First-principles data

MnGeTe3 (R-3), spins ferromagnetic by r2SCAN+rVV10 (remark: doubtful: it includes the strain energy of another functional's geometry) → formation energy -0.24 eV per atom
Ti<sub>2</sub>Co<sub>4</sub>Al<sub>3</sub> (P-3m1, No. 164) by SevenNet-l3i5 (machine-learned potential) → formation energy -0.62 eV per atom
Zn<sub>3</sub>Hg<sub>5</sub>Se<sub>4</sub>Te<sub>4</sub> (Cm, No. 8) by TPSS (remark: doubtful: it includes the strain energy of another functional's geometry) → formation energy -0.26 eV per atom
Y4CuO7 (C2/m) by r²SCAN → formation energy -3.30 eV per atom
Mn<sub>4</sub>PdFe (Amm2, No. 38) by MACE-MPA-0 (machine-learned potential) → formation energy 0.06 eV per atom
CsKCa<sub>2</sub>P<sub>2</sub> (P4mm, No. 99) by PET-OMat-S (machine-learned potential) → formation energy -0.79 eV per atom
Na<sub>4</sub>SeO<sub>5</sub> (I4, No. 79) by MACE-MPA-0 (machine-learned potential) → formation energy -1.47 eV per atom
Ti<sub>2</sub>V<sub>2</sub>CN<sub>3</sub> (Cmmm, No. 65) by RPA@r2SCAN → formation energy -1.26 eV per atom
Sc<sub>4</sub>ZrAg<sub>5</sub> (P4/mmm, No. 123) by GGA-PBEsol → formation energy -0.24 eV per atom
Ag4SiCO6 (Pm) by OFR2 (remark: doubtful: it includes the strain energy of another functional's geometry) → formation energy -1.04 eV per atom
AgScSe<sub>2</sub> (P3m1, No. 156) by GGA-PBEsol → formation energy -1.06 eV per atom
HgZn<sub>4</sub>SeTe<sub>4</sub> (Cm, No. 8) by r²SCAN → formation energy -0.52 eV per atom
MgLa2GeO6 (R-3) by r²SCAN → formation energy -3.18 eV per atom
Fe<sub>3</sub>Zn (R-3m, No. 166), FM by GGA-PBEsol → formation energy 0.11 eV per atom
VPt<sub>3</sub>Se<sub>6</sub>Te<sub>2</sub> (P3m1, No. 156) by LDA (remark: doubtful: it includes the strain energy of another functional's geometry) → formation energy -0.41 eV per atom
Zr<sub>2</sub>TiSi<sub>2</sub> (P4/mbm, No. 127) by GGA-PBEsol → formation energy -0.92 eV per atom